Computed values

compound; space group; case; theory; result
PbTe3; P4/mmm; -; LDA; lowest zone-center optical phonon frequency (negative if imaginary) 34.67 cm-1
CaScCu2Pb2; P-3m1; +1% biaxial strain in the (0001) plane; PBEsol; lowest zone-center optical phonon frequency (negative if imaginary) 61.27 cm-1
orthorhombic GaAgRhCa2; Imm2; fixed Ca2RhCuGa cell; MACE-MPA-0 (machine-learned potential); lowest zone-center optical phonon frequency (negative if imaginary) 69.49 cm-1
Heusler AlRu2Nb; -; under uniaxial strain of +0.5% in the [111] direction; HSE06; lowest zone-center optical phonon frequency (negative if imaginary) 207.1 cm-1
NaSrIrH6; P3m1; -; r2SCAN; "lowest zone-center optical phonon frequency (negative if imaginary) 90.01 cm-1; orientationally averaged electronic relative permittivity εr,∞ 3.798; directionally averaged long-wavelength refractive index 1.949; extraordinary minus ordinary refractive index -0.106"
tetragonal ZnAgSc2; P4/mmm; -; PET-MAD-S 1.6 (machine-learned potential); lowest zone-center optical phonon frequency (negative if imaginary) 103.6 cm-1
rhombohedral Sn4SSeTe2; R-3m; fixed Pb4SSeTe2 cell; PET-MAD-S 1.6 (machine-learned potential); lowest zone-center optical phonon frequency (negative if imaginary) -82.03 cm-1
rhombohedral Ga3In2As2Sb3; R3m; -0.5% (10-10) biaxial strain; PET-OMAD-S (machine-learned potential); lowest zone-center optical phonon frequency (negative if imaginary) 27.33 cm-1
orthorhombic SrLi2GeSe2S2; Fmm2; -; PBEsol; "lowest zone-center optical phonon frequency (negative if imaginary) 81.27 cm-1; orientationally averaged electronic relative permittivity εr,∞ 5.736; directionally averaged long-wavelength refractive index 2.395"
orthorhombic SnGe5Si2; Pmm2; -; GFN1-xTB (tight binding); lowest zone-center optical phonon frequency (negative if imaginary) 45.91 cm-1
cubic TaK3S4; I-43m; -; LDA; lowest zone-center optical phonon frequency (negative if imaginary) 63.83 cm-1
cubic AlNiCoNb; F-43m; under uniaxial strain of +2% in the [111] direction; SevenNet-l3i5 (machine-learned potential); lowest zone-center optical phonon frequency (negative if imaginary) 73.59 cm-1